DFT results

compound  space group  method  result
LaNi4Al  Cmmm, No. 65  r²SCAN  bare intraband plasma frequency ħω_p 3.42 eV; smallest eigenvalue of the unscreened plasma frequency tensor 3.04 eV; energy of the lowest plasmon mode 13.77 eV; plasmonic quality factor −ε1/ε2 at 633 nm 0.38; solar absorptivity of the opaque material 36 %; luminous transmittance T_lum for a 10 nm thin film 25 %
Mo2P3  P-6m2  r²SCAN  bare intraband plasma frequency ħω_p 2.73 eV; smallest eigenvalue of the unscreened plasma frequency tensor 0.86 eV; energy of the lowest plasmon mode 9.22 eV; solar absorptivity of the opaque material 56 %; luminous transmittance T_lum for a 10 nm thin film 30 %; spectral width of the hyperbolic regime 0.20 eV
BaPtAg2  R3m  r²SCAN  bare intraband plasma frequency ħω_p 4.53 eV; smallest eigenvalue of the unscreened plasma frequency tensor 2.83 eV; energy of the lowest plasmon mode 19.99 eV; solar absorptivity of the opaque material 47 %; luminous transmittance T_lum for a 10 nm thin film 44 %; spectral width of the hyperbolic regime 0.05 eV
scandium disilicide  C2/m, No. 12  r²SCAN  bare intraband plasma frequency ħω_p 2.69 eV; smallest eigenvalue of the unscreened plasma frequency tensor 2.46 eV; energy of the lowest plasmon mode 16.81 eV; solar absorptivity of the opaque material 44 %; luminous transmittance T_lum for a 10 nm thin film 22 %; spectral width of the hyperbolic regime 0.00 eV